DFT results

We ran DFT-HSE06 on CsBaBiPoO<sub>6</sub> in F-43m and found that its formation energy from the elements is -1.36 eV/atom.